formula; space group; system; method; ⁶⁹Ga nuclear quadrupole coupling eQV_zz/h [MHz]; site spin magnetisation (Voronoi-cell integration) [electrons]
GaN; -; Tc at the Ga position, charge +1, spin 1/2, about Cs symmetry, nucleus: Ga with 4 N at 1.93 to 1.98 Å, 3.15 Å from the atom with the most spin, mean of 4 alike; DD-PBE0 on HSE06 geometries; 14.7; 0.003
beta-Ga2O3; C2/m; N on O's site next to Sn on Ga's site, charge +1, spin 1/2, on the Ga site with 6 O at a mean 2.00 Å and the O site with 3 Ga at a mean 1.87 Å, about Cs symmetry, nucleus: Ga with 4 O at 1.82 to 1.89 Å, 3.46 Å from the atom with the most spin, mean of 2 alike; r²SCAN on HSE06 geometries; 19.9; -0.001